Calculated properties

DFT-PBEsol gives a neutral Sc vacancy in ScSnO2 [R-3m] (28-atom cell, from the pure elements) an E_form of 8.3 eV.
PET-OMat-S+D3(BJ) (machine-learned potential) gives a neutral Rh self-interstitial in CdRhF₆ [#148] (32-atom supercell, referenced to the pure elements) an E_form of 0.3 eV.
rVV10 predicts that a neutral vacancy on the Te sublattice (site 3 of 6) in BiInSb₂Te₆ [#1] (30-atom supercell, referenced to the pure elements) has an E_form of 1.5 eV.
DFT-r2SCAN predicts that a neutral Bi self-interstitial in Rh₃Bi₂S₂ [#199] (28-atom supercell, referenced to the pure elements) has an E_form of 3.1 eV.
DFT-HSE06 predicts that a neutral Zr vacancy in Zr2Ta2WC5 [C2/m] (30-atom cell, from the pure elements) (remark: doubtful: it includes the strain energy of another functional's geometry) has an E_form of 6.0 eV.
DFT-HSE06 predicts that a neutral vacancy on the Sc sublattice in ScCo₄Al₃ [#123] (32-atom supercell, referenced to the pure elements) (remark: doubtful: it includes the strain energy of another functional's geometry) has an E_form of 3.7 eV.
DFT-PBEsol gives a neutral vacancy on the Pt sublattice in CaPtGa [#187] (36-atom supercell, referenced to the pure elements) an E_form of 2.0 eV.
DFT-PBEsol gives neutral Ga on the P site (site 2 of 2) in GaAl₆P₄As₃ [#44] (28-atom supercell, referenced to the pure elements) (remark: doubtful) an E_form of 3.4 eV.
DFT-PBEsol predicts that neutral Ag on the As site in Ag₃AsSe₄ [#215] (32-atom supercell, referenced to the pure elements) has an E_form of 0.8 eV.
MACE-MPA-0 (machine-learned potential) predicts that neutral Ga on the B site in a sheet of GaBNP (32-atom supercell, referenced to the pure elements) has an E_form of 0.7 eV.
DFT-HSE06 predicts that a neutral vacancy on the Zr sublattice (site 2 of 4) in HfZr₅N₃ [#65] (36-atom supercell, referenced to the pure elements) (remark: doubtful: it includes the strain energy of another functional's geometry) has an E_form of 4.4 eV.
DFT-PBEsol predicts that a neutral vacancy on the Co sublattice in VRuCoSi₃ [#160] (24-atom supercell, referenced to the pure elements) has an E_form of 2.9 eV.
MACE-MPA-0 (machine-learned potential) gives a neutral vacancy on the Sc sublattice (site 1 of 2) in Sc₆O₅ [#12] (33-atom host supercell, O-rich regime) an E_form of -4.4 eV.
r2SCAN-L predicts that a neutral vacancy on the Pt sublattice (8-fold site) in Nb₄Pt₅Ge₅ [#5] (28-atom supercell, referenced to the pure elements) (remark: doubtful: it includes the strain energy of another functional's geometry) has an E_form of 2.6 eV.
GAM gives a neutral Ni-on-Co antisite in RuCoNi2Al4 [P4/mmm] (32-atom cell, from the pure elements) (remark: doubtful: it includes the strain energy of another functional's geometry) an E_form of -0.2 eV.
SevenNet-l3i5 (machine-learned potential) gives a neutral La vacancy (12-fold site) in La3Si2N3O4 [I-4m2] (60-atom cell, from the pure elements) an E_form of 5.7 eV.
DFT-HSE06 gives a neutral Pt interstitial in CaPt2B2C [I4/mmm] (30-atom cell, from the pure elements) (remark: doubtful: it includes the strain energy of another functional's geometry) an E_form of 2.9 eV.
PET-OMat-S (machine-learned potential) gives a neutral Sr interstitial in SrIn8 [I4/mmm] (27-atom cell, In-rich) (remark: doubtful: the cells may differ in a second way, such as a distortion that only some of them made, so their differences needn't come from the stated change) an E_form of 0.7 eV.
r2SCAN+SOC predicts that a neutral Sb interstitial in Pt12AuSb3 [P4/mmm] (32-atom cell, from the pure elements) (remark: doubtful: the cell's symmetry or starting geometry may have kept it from a lower structure) has an E_form of 6.9 eV.
revTPSS gives a neutral Cu interstitial defect in MgC₂O₄ [#14] (28-atom supercell, referenced to the pure elements) (remark: doubtful: it includes the strain energy of another functional's geometry) an E_form of 3.9 eV.
DFT-HSE06 gives a neutral vacancy on the Ag sublattice in Mo₄Pt₃Ag [#35] (32-atom supercell, referenced to the pure elements) (remark: doubtful: it includes the strain energy of another functional's geometry) an E_form of 1.3 eV.
DFT (LDA) predicts that a neutral H interstitial defect in NiAgCu₂ [#139] (32-atom supercell, referenced to the pure elements) (remark: doubtful: it includes the strain energy of another functional's geometry) has an E_form of -0.3 eV.
DFT-r2SCAN gives neutral Al on the Fe site (site 2 of 2) in UFe₈Al₄ [#12] (26-atom supercell, referenced to the pure elements) (remark: doubtful: it includes the strain energy of another functional's geometry) an E_form of -1.3 eV.
DFT (LDA) gives neutral Ge on the Mn site in Mn₂GeS₄ [#227] (28-atom supercell, referenced to the pure elements) (remark: doubtful: it includes the strain energy of another functional's geometry) an E_form of -0.1 eV.
BLYP gives a neutral Sn vacancy in CrPd6Sn [P4/mmm] (32-atom cell, from the pure elements) (remark: doubtful: it includes the strain energy of another functional's geometry) an E_form of 1.2 eV.
SevenNet-l3i5 (machine-learned potential) gives a neutral O interstitial in Ta2Nb [I4/mmm] (27-atom cell, Nb-rich) an E_form of 0.2 eV.
DFT-HSE06 predicts that a neutral vacancy on the Ge sublattice in SrAg₄Ge₂ [#10] (28-atom supercell, referenced to the pure elements) (remark: doubtful: it includes the strain energy of another functional's geometry) has an E_form of 0.8 eV.
r2SCAN+rVV10 gives a neutral vacancy on the Ge sublattice (next to 4 Ni and 4 Pt) in Pt₃Ni₃Ge₄ [#38] (30-atom supercell, referenced to the pure elements) (remark: doubtful: it includes the strain energy of another functional's geometry) an E_form of 1.9 eV.
DFT-r2SCAN predicts that a neutral Cd vacancy (next to 2 S and 2 Te) in Cd4S3Te [P-4m2] (32-atom cell, from the pure elements) (remark: doubtful) has an E_form of 3.1 eV.
optPBE-vdW gives neutral Pt on the Sn site in TiPt₆Sn [#123] (32-atom supercell, referenced to the pure elements) (remark: doubtful: it includes the strain energy of another functional's geometry) an E_form of 1.0 eV.
DFT-r2SCAN predicts that a neutral vacancy on the As sublattice (9-fold site) in ScRh₆As₄ [#187] (33-atom supercell, referenced to the pure elements) has an E_form of 2.6 eV.
DFT-r2SCAN gives a neutral vacancy on the C sublattice (site 2 of 4) in Ta₆WC₇ [#2] (42-atom supercell, referenced to the pure elements) an E_form of 0.7 eV.